Ba2Au3Ga4Bi (P-4m2)
functional: DFT-r2SCAN
⟨V_Bader⟩(Ba): 26.3 Å3
⟨V_Bader⟩(Au): 28.2 Å3
⟨V_Bader⟩(Ga): 18.7 Å3
⟨V_Bader⟩(Bi): 29.6 Å3

ordered LaMg0.5Zn1.5Au2 (P-4m2)
functional: DFT-r2SCAN
volume-normalised absorption cross-section of a small spherical particle in water over 400–700 nm: 28 μm²/μm³
volume-normalised absorption cross-section of a small spherical particle in water over 700–1350 nm: 4.3 μm²/μm³

LaMn6As4 (P-6m2)
functional: DFT-r2SCAN
net spin moment: 0.07 μB/atom

VMoCo6 (P-6m2)
functional: DFT-r2SCAN
DOS at EF: 0.33 per eV per atom